DFT results

1. amorphous In-Ga-Zn oxide (In:Ga:Zn = 3:1:1), O atom (neighbours Ga at 1.97 Å (which has 5 O), Zn at 1.98 Å (4 O), Zn at 2.10 Å (5 O), In at 2.15 Å (4 O); 3.22 Å from the defect) at an O vacancy holding one H (charge 0; as H on metal; the missing O was bonded to 3 In; nearest metals In at 1.9 Å, In at 2.1 Å, In at 2.5 Å, Zn at 2.6 Å and In at 3.6 Å): LAK on r2SCAN geometries (remark: a learned potential made the glass; this form is never the stable one in HSE06) net s spin on the atom (in its PAW sphere) 0.004 electrons, net p spin on the atom (in its PAW sphere) 0.081 electrons
2. amorphous indium gallium zinc oxide with an atomic ratio of In:Ga:Zn = 1:4:1, O atom (neighbours Ga at 1.86 Å (which has 4 O), Ga at 1.88 Å (3 O), Zn at 2.12 Å (4 O), Ga at 2.19 Å (5 O); 3.27 Å from the defect) at an O vacancy (charge +1; the missing O was bonded to 1 In and 3 Ga; nearest metals Ga at 1.8 Å, Ga at 2.1 Å, Ga at 2.5 Å, In at 2.5 Å and Ga at 3.2 Å): r²SCAN (remark: a learned potential made the glass; this form is never the stable one in HSE06) net s spin on the atom (in its PAW sphere) 0.004 electrons, net p spin on the atom (in its PAW sphere) 0.041 electrons